compound; symmetry; case; functional; remark; energy of the first plasmon for the polarisation of highest conductivity or averaged over polarisations [eV]
Ba5Zr2Ti2NbN10; P4; wavelength: 1550, thickness: 10; r2SCAN+rVV10, for the best-conducting or the mean polarisation; -; 0.96
Ag₂TeS; No. 36; -; r2SCAN+rVV10, for the best-conducting or the mean polarisation; above a zero of ε1 at 0.55 eV that is too damped to count; 12.94
Bi3Se4; R-3m; -; r2SCAN, for the best-conducting or the mean polarisation; above a zero of ε1 at 1.19 eV that is too damped to count; 16.71
Li19Cu2Zn3Si8; P-4; -; r2SCAN, for the best-conducting or the mean polarisation; -; 1.84
SnSF; No. 198; -; r2SCAN, for the best-conducting or the mean polarisation; above a zero of ε1 at 0.11 eV that is too damped to count; 7.39
Sr21La6O26; I4/mmm; -; r2SCAN, for the best-conducting or the mean polarisation; -; 1.70
Li₂CaB₃; No. 63; -; r2SCAN, for the best-conducting or the mean polarisation; above a zero of ε1 at 5.46 eV that is too damped to count; 7.70
PtTe₂; No. 166; -; r2SCAN, for the best-conducting or the mean polarisation; above a zero of ε1 at 0.46 eV that is too damped to count; 18.66
PtAlSn; No. 216; -; r2SCAN, for the best-conducting or the mean polarisation; above a zero of ε1 at 2.15 eV that is too damped to count; 15.70
Na₃SnBi₂; No. 74; -; r2SCAN+rVV10, for the best-conducting or the mean polarisation; above a zero of ε1 at 0.25 eV that is too damped to count; 3.64
NiPtAl2Si2; P-4m2; -; r2SCAN, for the best-conducting or the mean polarisation; -; 2.07
ScMg3Si4; Pmm2; -; r2SCAN, for the best-conducting or the mean polarisation; above a zero of ε1 at 1.28 eV that is too damped to count; 15.45
ThAl3C3; P63/mmc; -; r2SCAN, for the best-conducting or the mean polarisation; above a zero of ε1 at 1.04 eV that is too damped to count; 16.86
Li₃SrNiBi₅; No. 11; -; r2SCAN, for the best-conducting or the mean polarisation; -; 12.90
Hf₇C₅Cl₄; No. 164; wavelength: 555, thickness: 200; PBEsol, for the best-conducting or the mean polarisation; -; 1.78
Hf₂Mo₂C₃; No. 12; -; r2SCAN, for the best-conducting or the mean polarisation; above a zero of ε1 at 1.77 eV that is too damped to count; 22.72
Ti₅SiSb₂; No. 140; -; r2SCAN, for the best-conducting or the mean polarisation; above a zero of ε1 at 1.79 eV that is too damped to count; 18.86
Tl₂HgInO₄; No. 123; -; r2SCAN, for the best-conducting or the mean polarisation; -; 2.05
Ti2O2N; C2/c; -; r2SCAN, for the best-conducting or the mean polarisation; above a zero of ε1 at 1.15 eV that is too damped to count; 2.13
Dy₄MgRu; No. 216; -; r2SCAN, for the best-conducting or the mean polarisation; above a zero of ε1 at 0.76 eV that is too damped to count; 12.30
La₂BiHfO₄; No. 123; -; r2SCAN, for the best-conducting or the mean polarisation; -; 1.89
KTi₂F₆; No. 225; -; r2SCAN, for the best-conducting or the mean polarisation; -; 1.63
Pd₂Cu₅Be₅; No. 123; -; r2SCAN, for the best-conducting or the mean polarisation; above a zero of ε1 at 4.20 eV that is too damped to count; 15.96
Sc₂SCl₂; No. 164; -; r2SCAN+rVV10, for the best-conducting or the mean polarisation; -; 2.88